First-principles data

Formula  System  Theory  Remark  Minimum Ga–As bond length [Å]  d$_{max}$(Ga–As) [Å]  Ga(surface)-O(adsorbate) bond distance [Å]
bare GaAs(110)  surface Ga atom (bonded to 3 As, and to O of the adsorbate; 0.2 Å below the adsorbate-free surface's top heavy atom) beside the adsorbed product of the step H2O → OH* + H* (H2O dissociates at a bond to H), coverage 0.74 per nm²  r2SCAN+rVV10  the product may have lower forms  2.42  2.57  1.80